Calculated properties

Formula, Case, Functional, Remark, Result
wurtzite AlN with Y on 16.7% of the cation sites, "(0001) film at -3% biaxial strain, one quasi-random Al40Y8N48 cell, single domain", r2SCAN meta-GGA, not checked against measurements, "e33 piezoelectric coefficient 1.11 C m⁻²; e31 piezoelectric coefficient -0.83 C m⁻²; e15 piezoelectric coefficient -0.64 C m⁻²; effective piezoelectric stress coefficient e31,f of a clamped film -1.22 C m⁻²"
sulfur–mercury neutral-atom pair in isolation, "zero of energy at infinitely separated atoms, lowest electronic state obtained", scalar-relativistic Hartree-Fock, not checked against measurements, E_int at R = 0.7 Å 617.6 eV; E_int at R = 0.8 Å 374.5 eV; E_int at R = 0.9 Å 229.1 eV; E_int at R = 1 Å 143.3 eV; E_int at R = 1.1 Å 91.84 eV; E_int at R = 1.2 Å 59.95 eV